Computed values

Mo2Re2S3Te5 in P3m1, at 1.5 GPa by rVV10 → net moment 0.02 μB/atom
NpTe in No. 225 by DFT (LDA) → net moment 2.18 μB/atom
Fe3Pd3Mn2 in No. 47 by DFT-r2SCAN (remark: not the ground state) → net moment 2.28 μB/atom
HfZrMoO6 in No. 8 by DFT-r2SCAN → net moment 0.22 μB/atom
Y6Fe4AgAu in No. 139 by DFT-HSE06 (remark: doubtful: it relaxed to a cell whose proportions differ from the given one's by over 8%) → net moment 1.05 μB/atom
PuIn2 in No. 227 by rMS-RPBEl → net moment 2.01 μB/atom
Pt2Ni in No. 71, ferromagnetic (110) planes stacked antiferromagnetically by DFT-PBEsol → net moment 0.00 μB/atom
Co3AgRu3 in No. 107 by DFT-r2SCAN → net moment 0.90 μB/atom
Co2Pt3Ni3 in No. 6 by DFT-r2SCAN → net moment 0.93 μB/atom
CoRu5 in No. 38 by DFT-r2SCAN → net moment 0.21 μB/atom
Y6IrO12 in No. 148 by N12 → net moment 0.16 μB/atom
Na2ScRuO6 in No. 123, P4/mmm-type order, 33% pairs of dissimilar atoms by OFR2 → net moment 0.05 μB/atom
Cr2FeCo9N3 in P-3m1 by DFT-PBEsol → net moment 1.35 μB/atom
CrIr5 in Cmmm, spins up-up-down by DFT-r2SCAN → net moment 0.08 μB/atom
Li14MnCuO9 in No. 143, +3% equibiaxial strain in (0001) by DFT-r2SCAN (remark: doubtful: the cells may be in different spin or electronic states, so their differences needn't come from the stated change) → net moment 0.22 μB/atom
MnVSe3 in P21/m, +2.25% biaxial strain in the (001) plane, other dimensions held by HSE12s → net moment 0.00 μB/atom
TaMoCo in I4mm by DFT-PBEsol → net moment 0.46 μB/atom
MnIr4Ge6 in I-42m by GAM (remark: not the ground state) → net moment 0.44 μB/atom
Mn3FeCo2Ni6 in Pmm2, +1% biaxial strain in the (001) plane by DFT-r2SCAN (remark: doubtful: it relaxed to a cell whose proportions differ from the given one's by over 8%) → net moment 1.82 μB/atom
SrFeAlSe4 in No. 125, under 2 GPa pressure by PBEsol+SOC → net moment 0.66 μB/atom
Sc3FeO6 in No. 36, FM spin arrangement by LAK → net moment 0.50 μB/atom
VTi2 in Fd-3m by DFT-PBEsol → net moment 0.62 μB/atom
FeTlO3 in No. 148, sheared by +2.25% between the [1-100] and [11-20] axes by DFT (LDA) → net moment 0.00 μB/atom
VOCl, two-dimensional crystal, biaxial strain ε_∥ = +2.4% by DFT (LDA) → net moment 0.66 μB/atom
NbCo3NiAg in No. 160, under 4 GPa pressure by DFT-PBEsol → net moment 0.36 μB/atom
Co2Ga2Se5 in P-3m1, at 1.5 GPa by v2-sregTM → net moment 0.22 μB/atom
CrHfCN in No. 119 by DFT-r2SCAN → net moment 0.66 μB/atom
W3VS6Se2 in No. 156, under 4 GPa pressure by r2SCAN+D3(BJ) → net moment 0.08 μB/atom
Hf2ReMn3 in No. 166 by optB86b-vdW → net moment 0.49 μB/atom
Sc3Hf2TaCo6 in Cmmm, on the lattice of Sc3Hf2TaIr6 by optB88-vdW → net moment 0.12 μB/atom
Ca2Cr2O5 in P4/mmm by DFT-PBEsol (remark: not the ground state) → net moment 0.65 μB/atom
FeCo3Au3 in No. 8, [100] axis strained uniaxially by -1.5% by DFT-HSE06 → net moment 1.30 μB/atom